- Cr adatom on Pt(100): r2SCAN+rVV10 nearest-neighbor Pt distance at the saddle point of the minimum-barrier hop 2.43 Å, zTS − z_top(clean) for the lowest-barrier hop 1.93 Å, q_Bader at the saddle point of the easiest hop 0.88 e, magnitude of the adatom's Hirshfeld magnetic moment (spin only) at the easiest hop's transition state 4.10 μB